Ti2FeIr2PdZn2 [P-4m2] / BLYP / calculated band gap: 0.0 eV